Calculated properties

When a shorted capacitor of tetragonal (P4mm) BaTiO3 (001) between LaO-ended LaNiO3(001) electrodes (17 cation planes thick, ending in TiO2, cubic perovskite LaNiO3 strained to fit the film, abrupt single-domain model) is calculated with spin-polarized r²SCAN+rVV10 on geometries relaxed without spin (remark: the same calculation in HSE06 missed its lab check; carriers spilled into the film in r2SCAN+rVV10, so barriers and fields reflect a pinned band edge, not the interface), the electron Schottky barrier height with polarization pointing away from the interface is 0.38 eV, the conduction-band offset from the electrode Fermi level (P toward the interface) is -0.31 eV, the hole barrier Φh at the interface with negative bound polarization charge is 1.82 eV and the φBp at the interface where P points from the film into the electrode is 2.51 eV.
We ran hybrid DFT (HSE06) on Mn on Ga's site in β-Ga2O3 [C2/m] (on the 4i site with 6 O neighbours at a mean 2.00 Å) (remark: less sure for a partly filled d or f shell; the host's gap may be too narrow; this method missed its lab check) and found that its ε(+1/0) − Ev is 2.14 eV, its Ec − ε(+1/0) is 2.08 eV, its ε(0/-1) − Ev is 3.39 eV and its Ec − ε(0/-1) is 0.83 eV.